Simulation summary

[RPBE-D3//r2SCAN+rVV10] PH3 adsorbed on α-cristobalite SiO2(101) with 4.9 single silanols per nm², coverage 0.61 per nm², intact (remark: the same calculation in r2SCAN+rVV10 missed its lab check): adsorption energy, defined as E(adsorbate/surface) − E(surface) − E(free adsorbate) = -0.28 eV